Compound  System  Functional  Remark  Result
interstitial H near the interfaces of the Si(001)/SiO₂/HfO₂ stack  depth 4.8 Å in the amorphous HfO₂, from interface 2 (the first interface between SiO₂ and HfO₂), 1 O neighbours in charge state +1, 3 Hf in charge state -1  HISS  one site in one model; the H stays a proton, with its electrons on the stack's own atoms; the same calculation in HSE06 missed its lab check  effective correlation energy U (charge 0) -2.72 eV
N_O near the Al₂O₃/Al₀.₂₅Ga₀.₇₅N(0001) interface  4.7 Å inside the a-Al₂O₃ layer, measured from interface 1 with the Ga-face (0001) of Al₀.₂₅Ga₀.₇₅N, site bonded to 3 Al atoms  TASK  one site in one model; includes a wider rearrangement of the stack; the same calculation in HSE06 missed its lab check  effective correlation energy U (charge +2) 1.67 eV; effective correlation energy U (charge +1) -1.01 eV; effective correlation energy U (charge 0) 0.93 eV
interstitial oxygen close to the interface between SiO₂ and GaN(1-100)  in a-SiO₂, 0.7 Å from interface 1, bonded to 2 Ga + 1 Si for q = +2 and 1 Ga + 1 Si for q = -2  DFT-r2SCAN  one site in one model; includes a wider rearrangement of the stack; the defect moves or rebonds away from this site; the same calculation in HSE06 missed its lab check  effective correlation energy U (charge +1) 0.13 eV; effective correlation energy U (charge 0) 1.67 eV
Al vacancy near the interface of SiO₂ on polar Al₀.₂₅Ga₀.₇₅N surfaces  distance into Al₀.₂₅Ga₀.₇₅N from interface 1 of 3.1 Å, interface 1 being the metal-polar (0001) face of Al₀.₂₅Ga₀.₇₅N against SiO₂, neighbours 4 N  DFT-HSE06  one site in one model; the defect moves or rebonds away from this site; not converged with the cell's size; a broken-symmetry spin state; this method missed its lab check  effective correlation energy U (charge +2) -0.64 eV
interstitial Si near the interface of SiO2 on Si(001) (model 3)  depth 2.3 Å in amorphous SiO₂ measured from interface 1, bonds to 2 O and 2 Si in the +2 charge state and to 3 Si in the -2 state  HISS  one site in one model; includes a wider rearrangement of the stack; the defect moves or rebonds away from this site; not converged with the cell's size; its depth differs with its charge; the same calculation in HSE06 missed its lab check  effective correlation energy U (charge +1) -1.89 eV; effective correlation energy U (charge 0) 4.86 eV; effective correlation energy U (charge -1) -0.61 eV
interstitial Cl near the interface of amorphous Al2O3 on amorphous InGaZnO4  0.9 Å into the amorphous InGaZnO4 from interface 1, bonded to 1 Ga + 1 Zn at charge +1, bonded to 1 Ga + 1 Zn at charge -1  DFT-HSE06  one site in one model; includes a wider rearrangement of the stack; involves a charge at which the stack's own anions bond to each other; the defect moves or rebonds away from this site; not converged with the cell's size; this method missed its lab check  effective correlation energy U (charge 0) -1.11 eV
N substituting for O near the a-Al₂O₃/a-In₃GaZn₂O₈ interface  0.1 Å from interface 1 in a-In₃GaZn₂O₈, coordinated by 1 Al, 1 Ga and 1 In  HISS  one site in one model; includes a wider rearrangement of the stack; not converged with the cell's size; its depth differs with its charge; the same calculation in HSE06 missed its lab check  effective correlation energy U (charge +1) -1.22 eV
substitutional Ga on the Si site near the interface of Si₃N₄ on the polar faces of Al₀.₂₅Ga₀.₇₅N  2.8 Å into the amorphous Si3N4 from interface 2, the N face, (000-1), of Al0.25Ga0.75N against Si3N4, at a site bonded to 4 N  TASK  one site in one model; involves a charge at which the stack's own anions bond to each other; not converged with the cell's size; the same calculation in HSE06 missed its lab check  effective correlation energy U (charge 0) -0.32 eV